Compound  Space group  Case  Functional  Remark  Result
WTiS3Se  R3m  -  rVV10  -  volume 19.7 Å³ per atom
dimanganese trisulfide (Mn2S3)  R-3c  at 6 GPa  PBEsol+DMFT  -  highest long-lived on-site d-electron moment in the paramagnetic (PM) phase 1.562 μ_B; max. d-shell μ_inst 2.357 μ_B; QP mass enhancement 3.264
NbPd2  Immm  at 9 GPa  PBEsol  -  electronic DOS in a window of about ±0.2 eV centered on the Fermi energy 0.583 states/eV per atom; ⟨v_F⟩ 5.853 10⁵ m/s
CdClI  P2_1/m  +1.2% uniaxial deformation along [001]  HSE06+D3  -  calculated lowest direct bandgap 3.457 eV; hole effective mass m_h* harmonically averaged over directions 0.715 mₑ; strain energy 0.413 meV atom⁻¹; stress along the uniaxial loading direction (positive for tension) 0.413 GPa
InCuPd4  F-43m  lattice fixed to that of Ni4CuIn  r2SCAN  -  electronic DOS in a window of about ±0.2 eV centered on the Fermi energy 0.370 states/eV per atom
MnPt2Al  Cmmm  -  rVV10  not the ground state; doubtful  magnetocrystalline anisotropy per atom (positive favours an easy axis over an easy plane) -0.170 meV atom⁻¹; MCA energy density (+ easy axis, − easy plane) -1.805 MJ/m³
Ba4CuAuAs2  P4/mmm  -  LDA  doubtful: it includes the strain energy of another functional's geometry  formation enthalpy -0.79 eV atom⁻¹
ScY5Sb6  C2/m  -1.5% (001) biaxial strain  r2SCAN  -  electronic DOS in a window of about ±0.4 eV centered on the Fermi energy 0.131 states/eV per atom; strain energy 4.550 meV atom⁻¹; average in-plane stress (σ_xx + σ_yy)/2 (tensile > 0) -1.666 GPa